With r2SCAN+rVV10, we obtain for ScHfSe4 in P2/m a net magnetic moment of 0.0 μB per atom.